TM predicts that Au<sub>6</sub>Ag<sub>2</sub>Ge in Cmmm has an electronic DOS in a window of about ±0.2 eV centered on the Fermi energy of 0.330 states/eV per atom.
GGA-PBEsol predicts that a (001)-oriented lacunar spinel V<sub>4</sub>GeSe<sub>8</sub> surface (film thickness 15.1 Å) has an electronic DOS in a window of about ±0.2 eV centered on the Fermi energy of 0.469 states/eV per atom, a spin polarization around the Fermi energy of -16.12 % and a largest single-site spin moment (m<sub>max</sub>) of 1.054 Bohr magnetons.
GGA-PBEsol gives a (101)-oriented Zr<sub>2</sub>TiZn<sub>3</sub> surface in P4/mmm (film thickness 6.1 Å) an electronic DOS in a window of about ±0.2 eV centered on the Fermi energy of 1.342 states/eV per atom.
HSEsol predicts that a (110)-oriented Ti<sub>4</sub>CN<sub>3</sub> surface in P2/c (film thickness 7.6 Å) has an electronic DOS in a window of about ±0.2 eV centered on the Fermi energy of 0.188 states/eV per atom.
r²SCAN predicts that MnCo<sub>3</sub>Ga<sub>4</sub> in P4/mmm has an electronic DOS in a window of about ±0.2 eV centered on the Fermi energy of 0.502 states/eV per atom, a spin polarization around the Fermi energy of 11.43 % and a largest single-site spin moment (m<sub>max</sub>) of 3.304 Bohr magnetons.
HSEsol predicts that the (100) surface of MgMnP in P4/nmm (5.6 Å film) has an electronic DOS in a window of about ±0.2 eV centered on the Fermi energy of 0.137 states/eV per atom, a spin polarization around the Fermi energy of 55.45 % and a largest single-site spin moment (m<sub>max</sub>) of 4.024 Bohr magnetons.
r²SCAN predicts that the (010) surface of RuNi5Al6 in Cmmm (18.4 Å film) has an electronic DOS in a window of about ±0.2 eV centered on the Fermi energy of 0.458 states/eV per atom.
DFT-LDA predicts that a (100)-oriented ZrMoGe surface in Pnma (film thickness 7.0 Å) has an electronic DOS in a window of about ±0.2 eV centered on the Fermi energy of 0.727 states/eV per atom.
GGA-PBEsol predicts that TiRuRhZn in P4mm has an electronic DOS in a window of about ±0.2 eV centered on the Fermi energy of 0.537 states/eV per atom, a mean carrier speed at the Fermi energy of 3.901 10⁵ m/s, an isotropic shear modulus μ (Hill approximation) of 88.62 GPa, a VRH-averaged elastic modulus E of 233.8 GPa, an elastic constant C<sub>11</sub> of 331.8 GPa and an elastic constant C<sub>12</sub> of 163.3 GPa.
HSE predicts that a (001)-oriented Ti<sub>8</sub>ZnSb<sub>2</sub> surface in C2/m (film thickness 19.1 Å) has an electronic DOS in a window of about ±0.2 eV centered on the Fermi energy of 0.699 states/eV per atom.
r2SCAN+rVV10 gives the (11-20) surface of IrRhNi2Al4 in R-3m (10.4 Å film) an electronic DOS in a window of about ±0.2 eV centered on the Fermi energy of 0.386 states/eV per atom.
HSE predicts that the (010) surface of YRh2Bi2 in Pmmn (9.5 Å film) has an electronic DOS in a window of about ±0.2 eV centered on the Fermi energy of 0.385 states/eV per atom.
DFT-LDA gives the (110) surface of LaYAgZn in F-43m (12.9 Å film) an electronic DOS in a window of about ±0.2 eV centered on the Fermi energy of 1.115 states/eV per atom.
r²SCAN predicts that a (110)-oriented film of Co<sub>2</sub>ZnSi (~11 Å thick, indexed on the ordered crystal's axes, outermost Co replaced by Fe) has an electronic DOS in a window of about ±0.2 eV centered on the Fermi energy of 0.414 states/eV per atom, a spin polarization around the Fermi energy of -6.06 % and a largest single-site spin moment (m<sub>max</sub>) of 2.529 Bohr magnetons.
r2SCAN+D3(BJ) predicts that the (001) surface of Cu8Sn in I4/mmm (3.7 Å film) has an electronic DOS in a window of about ±0.2 eV centered on the Fermi energy of 0.348 states/eV per atom.
GGA-PBEsol predicts that the (11-20) surface of Mo3MnAl2C2 in P3m1 (4.4 Å film) has an electronic DOS in a window of about ±0.2 eV centered on the Fermi energy of 0.801 states/eV per atom, a spin polarization around the Fermi energy of -13.44 % and a largest single-site spin moment (m<sub>max</sub>) of 2.384 Bohr magnetons.
GGA-PBEsol gives a (10-10)-oriented rhombohedral barium bismuth oxide surface (film thickness 5.3 Å) an electronic DOS in a window of about ±0.2 eV centered on the Fermi energy of 0.468 states/eV per atom.
r2SCAN+rVV10+SOC predicts that a (110)-oriented ordered Hf<sub>0.75</sub>Zr<sub>0.25</sub>C surface in P4/mmm (film thickness 4.6 Å) has an electronic DOS in a window of about ±0.2 eV centered on the Fermi energy of 0.106 states/eV per atom.
BEEF-vdW predicts that a (10-10)-oriented Zr<sub>3</sub>IrGa<sub>5</sub> surface in P-62m (film thickness 17.2 Å) has an electronic DOS in a window of about ±0.2 eV centered on the Fermi energy of 0.352 states/eV per atom.
HSE predicts that the (10-10) surface of TiNb2Ru3 in P-3m1 (11.4 Å film) has an electronic DOS in a window of about ±0.2 eV centered on the Fermi energy of 0.543 states/eV per atom.
optB88-vdW predicts that La<sub>2</sub>RhSn<sub>4</sub> in Amm2 has an electronic DOS in a window of about ±0.2 eV centered on the Fermi energy of 0.527 states/eV per atom.
r²SCAN predicts that a (0001)-oriented Ni<sub>3</sub>AuBi<sub>8</sub> surface in R-3 (film thickness 7.5 Å) (remark: doubtful: the cells may differ in a second way, such as a distortion that only some of them made, so their differences needn't come from the stated change) has an electronic DOS in a window of about ±0.2 eV centered on the Fermi energy of 0.569 states/eV per atom.
HSE gives a (100)-oriented iridium monoboride surface in Cmcm (film thickness 8.1 Å) an electronic DOS in a window of about ±0.2 eV centered on the Fermi energy of 0.205 states/eV per atom.
GGA-PBEsol predicts that a (001)-oriented Y<sub>6</sub>CoCu<sub>5</sub> surface in Immm (film thickness 21.6 Å) has an electronic DOS in a window of about ±0.2 eV centered on the Fermi energy of 0.798 states/eV per atom.
BEEF-vdW gives a sheet of Hf3SnSe6Te2 in Cm (1 layer) an electronic DOS in a window of about ±0.2 eV centered on the Fermi energy of 0.172 states/eV per atom.
r2SCAN+SOC predicts that a (001)-oriented Nb<sub>3</sub>WMo<sub>2</sub> surface in Imma (film thickness 6.8 Å) has an electronic DOS in a window of about ±0.2 eV centered on the Fermi energy of 1.016 states/eV per atom.
GGA-PBEsol gives the (100) surface of Co2ZrGe2 in I4/mmm (3.8 Å film) an electronic DOS in a window of about ±0.2 eV centered on the Fermi energy of 0.928 states/eV per atom.
DFT-LDA gives the (100) surface of VNi3 in Pmmn (6.1 Å film) an electronic DOS in a window of about ±0.2 eV centered on the Fermi energy of 0.682 states/eV per atom.
r²SCAN gives the (311) surface of RhCo3 in Pm-3m (6.5 Å film) an electronic DOS in a window of about ±0.2 eV centered on the Fermi energy of 0.815 states/eV per atom, a spin polarization around the Fermi energy of -65.33 % and a largest single-site spin moment (m<sub>max</sub>) of 2.169 Bohr magnetons.
HSE predicts that the (110) surface of Zr4FeGa in P4/mcc (13.7 Å film) has an electronic DOS in a window of about ±0.2 eV centered on the Fermi energy of 0.649 states/eV per atom.
r²SCAN gives a (11-20)-oriented Y<sub>3</sub>Se<sub>2</sub> surface in R-3m (film thickness 3.9 Å) an electronic DOS in a window of about ±0.2 eV centered on the Fermi energy of 1.348 states/eV per atom.
r²SCAN predicts that the (11-20) surface of MnCuGa in P-6m2 (8.1 Å film) has an electronic DOS in a window of about ±0.2 eV centered on the Fermi energy of 0.533 states/eV per atom, a spin polarization around the Fermi energy of -46.21 % and a largest single-site spin moment (m<sub>max</sub>) of 3.813 Bohr magnetons.